monoclinic zirconia, F–Y defect pair (F_O–Y_Zr), charge +1, spin 1/2, on the O site with 3 Zr at a mean 2.09 Å, about C1 symmetry, nucleus: Zr with 7 O at 2.06 to 2.27 Å, 4.3 Å from the atom with the most spin
functional: HSE06 hybrid DFT
remark: the isotropic part is numerically unsure by about 3 MHz; the isotropic part lacks core polarization
isotropic component of the ⁹¹Zr hyperfine tensor: -1.50 MHz